Simulation summary

| Crystal | Space group | Method | Remark | Highest optical phonon frequency at Γ [cm^-1] |
|---|---|---|---|---|
| W3VCrN5 | R3m | PET-OMat-S (machine-learned potential) | not the ground state; without LO-TO splitting | 634 |